DFT results

Within PBEsol, Ga2In3B2As7 (#160) (with the lattice vectors of In3Ga2B2P7) is found to have a frequency of the lowest Γ-point optical mode (negative values denote imaginary frequencies) of 15.59 1/cm.
Within HISS, CuPdScY (#216) is found to have a calculated energy band gap of 0.00 eV.